When KAlGeO4 (I-4, No. 82) is calculated with r2SCAN+D3(BJ)-ATM (remark: without LO-TO splitting), the highest-frequency Γ mode without LO–TO splitting is 937 cm^-1. We ran HSE on Ga2Al2As3Sb (Cmm2, No. 35) (remark: without LO-TO splitting) and found that its highest-frequency Γ mode without LO–TO splitting is 367 cm^-1. When CoFeO3 (R3c, No. 161) is calculated with r²SCAN, the maximum site-projected spin moment is 3.829 Bohr magnetons. When Ti3RhCo2 (P4/mmm, No. 123) is calculated with HSE (remark: doubtful), the ΔE_f is -0.69 eV atom⁻¹.